Calculations on Co₃Al (space group I4/mmm) with rev-vdW-DF2 yield a density of states within about 0.4 eV of the Fermi level of 1.198 states/eV per atom, a spin polarisation near the Fermi level of -63.46 % and a largest spin moment on one atom of 1.616 μB.